FeVTi₂ (#123) was studied in r2SCAN, where its V/N equals 14 Å^3/atom.

Within MACE-MPA-0 (machine-learned potential), NiGaV₆ (#200) is found to have a V/N of 13 Å^3/atom.

Within EAM (force field), Fe2Co4Pd3Pt3 (Cm) is found to have a V/N of 13 Å^3/atom.